{"formula": "CrV2CN2", "sg": "Fmmm", "xc": "HSE06", "density of states within about 0.4 eV of the Fermi level [states/eV per atom]": 0.207, "spin polarisation near the Fermi level [%]": 8.07, "largest spin moment on one atom [μB]": 2.158}